Crystal  Case  Theory  Remark  Energy relative to Ab Bc stacking at 2 V/nm [meV per unit cell]
parallel bilayer of BN midway between Ab Bc and Ab Ca stacking  sites lettered from the bottom, anions in capitals, in an applied vertical field D/ε0, positive upward, atoms held fixed  r2SCAN+rVV10  not checked against measurements  5.21